{"formula": "ordered GeSe0.25S0.75", "sg": "#2", "case": "Sn_{Se}, ordered phase of the alloy", "xc": "r²SCAN+rVV10", "remark": "this charge state isn't settled", "nearest-neighbor Sn-Ge distance (charge state +4) [Å]": 2.73, "off-centre displacement of the Sn atom at charge +4 [Å]": 1.74, "nearest-neighbor Sn-Ge distance (charge state +1) [Å]": 2.71, "off-centre displacement of the Sn atom at charge +1 [Å]": 0.41, "nearest-neighbor Sn-Ge distance (charge state 0) [Å]": 2.67, "off-centre displacement of the Sn atom at charge 0 [Å]": 0.21}